Computed values

1. Mg$_{2}$N$_{3}$V (space group Cmc2$_{1}$): Boltzmann equation in r2SCAN wave-like tunneling fraction of the lattice thermal conductivity at 300 K from the Boltzmann transport equation with r2SCAN 0.99 %, anisotropy factor κ$_{lat}$(max)/κ$_{lat}$(min) at T = 300 K from the BTE with the r2SCAN meta-GGA 1.24, smallest eigenvalue of the κ$_{L}$ tensor at 300 K (r2SCAN-BTE) 30.34 W/m·K, average phonon broadening relative to mode frequency at 300 K from the BTE with the r2SCAN functional 0.78 %, average κ$_{L}$ (r2SCAN, 300 K) 34.8 W/m·K
2. LaRhTeO6 (space group P-31c), temperature: 300, mass of: La, mass: 24.3: Boltzmann equation in r2SCAN, with La's mass set to 24.3 wave-like tunneling fraction of the lattice thermal conductivity at 300 K from the Boltzmann transport equation in r2SCAN with the mass of one element altered 4.78 %, four-phonon contribution to the total scattering rate of heat-carrying phonons at 300 K with one element's mass modified (BTE, r2SCAN) 2.9 %, Λ$_{50}$ at 300 K (phonon BTE, r2SCAN, mass of one element changed) 34.1 nm, κ$_{L}$ along a at 300 K (BTE, r2SCAN, one element's mass modified) 14.14 W/m·K, b-axis lattice thermal conductivity at 300 K (BTE, r2SCAN) with the atomic mass of one element changed 14.14 W/m·K, phonon thermal conductivity in the c direction at 300 K from the BTE with r2SCAN force constants and one element assigned a different mass 7.78 W/m·K